DFT results

orthorhombic SmAlO3, at 300 K by r2SCAN => lattice thermal conductivity along the a axis within a single 100 nm grain 5.7 W/m-K, phonon thermal conductivity in the b direction inside one 100 nm grain 5.1 W/m-K, c-axis lattice thermal conductivity of a single 100 nm grain 5.7 W/m-K
niobium vanadium oxide NbV2O6 [P1], at 300 K by r²SCAN+U => lattice thermal conductivity along the a axis within a single 100 nm grain 6.6 W/m-K, phonon thermal conductivity in the b direction inside one 100 nm grain 5.0 W/m-K, c-axis lattice thermal conductivity of a single 100 nm grain 6.0 W/m-K
magnesium manganese titanium sulfide MgMnTiS4 [Imma], at 300 K by r2SCAN (remark: metallic, and in good metals electrons carry most of the heat; the lattice part leaves out scattering by electrons, so may be too high) => lattice thermal conductivity along the a axis within a single 100 nm grain 2.1 W/m-K, phonon thermal conductivity in the b direction inside one 100 nm grain 1.7 W/m-K, c-axis lattice thermal conductivity of a single 100 nm grain 1.8 W/m-K
Pr(SO4)(OH) [P21/c], at 300 K by r2SCAN => lattice thermal conductivity along the a axis within a single 100 nm grain 2.3 W/m-K, phonon thermal conductivity in the b direction inside one 100 nm grain 1.7 W/m-K, c-axis lattice thermal conductivity of a single 100 nm grain 1.8 W/m-K
cerium chromium sulfide CeCrS3 [Pnma], at 600 K by r2SCAN => lattice thermal conductivity along the a axis within a single 100 nm grain 1.1 W/m-K, phonon thermal conductivity in the b direction inside one 100 nm grain 3.2 W/m-K, c-axis lattice thermal conductivity of a single 100 nm grain 1.3 W/m-K
ZrNF [P21/c], at 600 K by r2SCAN => lattice thermal conductivity along the a axis within a single 100 nm grain 2.0 W/m-K, phonon thermal conductivity in the b direction inside one 100 nm grain 4.0 W/m-K, c-axis lattice thermal conductivity of a single 100 nm grain 4.9 W/m-K
calcium lanthanum palladium oxide CaLa2PdO6 [P21/c], at 600 K by r2SCAN => lattice thermal conductivity along the a axis within a single 100 nm grain 1.6 W/m-K, phonon thermal conductivity in the b direction inside one 100 nm grain 1.5 W/m-K, c-axis lattice thermal conductivity of a single 100 nm grain 1.5 W/m-K
calcium magnesium sulfide CaMg4S5 [C2/m], at 300 K by r2SCAN => lattice thermal conductivity along the a axis within a single 100 nm grain 4.4 W/m-K, phonon thermal conductivity in the b direction inside one 100 nm grain 5.3 W/m-K, c-axis lattice thermal conductivity of a single 100 nm grain 4.2 W/m-K
Sr2Ca2Sb2O [I4/mmm], at 600 K by r²SCAN+rVV10 => lattice thermal conductivity along the a axis within a single 100 nm grain 2.1 W/m-K, phonon thermal conductivity in the b direction inside one 100 nm grain 2.1 W/m-K, c-axis lattice thermal conductivity of a single 100 nm grain 0.73 W/m-K
HfZrTiPd4As4 [Pm], at 300 K by r2SCAN (remark: metallic, and in good metals electrons carry most of the heat; the lattice part leaves out scattering by electrons, so may be too high) => lattice thermal conductivity along the a axis within a single 100 nm grain 1.5 W/m-K, phonon thermal conductivity in the b direction inside one 100 nm grain 2.0 W/m-K, c-axis lattice thermal conductivity of a single 100 nm grain 1.8 W/m-K
CrV2S6 [P2/c], at 300 K by r²SCAN+rVV10 => lattice thermal conductivity along the a axis within a single 100 nm grain 1.9 W/m-K, phonon thermal conductivity in the b direction inside one 100 nm grain 5.2 W/m-K, c-axis lattice thermal conductivity of a single 100 nm grain 2.1 W/m-K
BaCrTeO6 [C2], at 300 K by r2SCAN => lattice thermal conductivity along the a axis within a single 100 nm grain 3.1 W/m-K, phonon thermal conductivity in the b direction inside one 100 nm grain 3.1 W/m-K, c-axis lattice thermal conductivity of a single 100 nm grain 1.6 W/m-K
Mg2ZnSe2S [Cmc21], at 600 K by r2SCAN => lattice thermal conductivity along the a axis within a single 100 nm grain 2.7 W/m-K, phonon thermal conductivity in the b direction inside one 100 nm grain 2.9 W/m-K, c-axis lattice thermal conductivity of a single 100 nm grain 3.1 W/m-K
ordered Ba0.5Sr1.5Ge [Pmc21], at 300 K by r2SCAN => lattice thermal conductivity along the a axis within a single 100 nm grain 0.78 W/m-K, phonon thermal conductivity in the b direction inside one 100 nm grain 0.76 W/m-K, c-axis lattice thermal conductivity of a single 100 nm grain 0.71 W/m-K
gold tin fluoride Au2SnF8 [P-1], at 300 K by r²SCAN+rVV10 => lattice thermal conductivity along the a axis within a single 100 nm grain 1.7 W/m-K, phonon thermal conductivity in the b direction inside one 100 nm grain 1.2 W/m-K, c-axis lattice thermal conductivity of a single 100 nm grain 1.4 W/m-K
Sr2Bi2Te5 [P-3m1], at 300 K by r²SCAN+rVV10 => lattice thermal conductivity along the a axis within a single 100 nm grain 1.7 W/m-K, phonon thermal conductivity in the b direction inside one 100 nm grain 1.7 W/m-K, c-axis lattice thermal conductivity of a single 100 nm grain 0.53 W/m-K
strontium calcium telluride SrCa5Te6 [C2/m], at 300 K by r²SCAN+rVV10 => lattice thermal conductivity along the a axis within a single 100 nm grain 4.1 W/m-K, phonon thermal conductivity in the b direction inside one 100 nm grain 3.6 W/m-K, c-axis lattice thermal conductivity of a single 100 nm grain 4.2 W/m-K
barium phosphide BaP8 [P-1], at 300 K by r2SCAN => lattice thermal conductivity along the a axis within a single 100 nm grain 1.8 W/m-K, phonon thermal conductivity in the b direction inside one 100 nm grain 1.9 W/m-K, c-axis lattice thermal conductivity of a single 100 nm grain 2.1 W/m-K
SrMn2S4 [Fdd2], at 600 K by r2SCAN => lattice thermal conductivity along the a axis within a single 100 nm grain 1.3 W/m-K, phonon thermal conductivity in the b direction inside one 100 nm grain 0.84 W/m-K, c-axis lattice thermal conductivity of a single 100 nm grain 0.96 W/m-K
Y2Si3O3N4 melilite, at 600 K by r2SCAN => lattice thermal conductivity along the a axis within a single 100 nm grain 2.6 W/m-K, phonon thermal conductivity in the b direction inside one 100 nm grain 2.6 W/m-K, c-axis lattice thermal conductivity of a single 100 nm grain 1.7 W/m-K
ordered ZnTe0.5Se0.5 [P3m1], at 300 K by r²SCAN+rVV10 => lattice thermal conductivity along the a axis within a single 100 nm grain 6.2 W/m-K, phonon thermal conductivity in the b direction inside one 100 nm grain 6.2 W/m-K, c-axis lattice thermal conductivity of a single 100 nm grain 5.0 W/m-K
magnesium cobalt vanadium oxide Mg14CoVO16 [P4/mmm], at 300 K by r²SCAN+U => lattice thermal conductivity along the a axis within a single 100 nm grain 13 W/m-K, phonon thermal conductivity in the b direction inside one 100 nm grain 13 W/m-K, c-axis lattice thermal conductivity of a single 100 nm grain 16 W/m-K
Cu2CoO3 [Pmmn], at 600 K by r²SCAN+U => lattice thermal conductivity along the a axis within a single 100 nm grain 6.7 W/m-K, phonon thermal conductivity in the b direction inside one 100 nm grain 4.3 W/m-K, c-axis lattice thermal conductivity of a single 100 nm grain 2.5 W/m-K
Ca9Sn3N2 [P-3m1], at 600 K by r2SCAN (remark: metallic, and in good metals electrons carry most of the heat; the lattice part leaves out scattering by electrons, so may be too high) => lattice thermal conductivity along the a axis within a single 100 nm grain 1.4 W/m-K, phonon thermal conductivity in the b direction inside one 100 nm grain 1.4 W/m-K, c-axis lattice thermal conductivity of a single 100 nm grain 1.2 W/m-K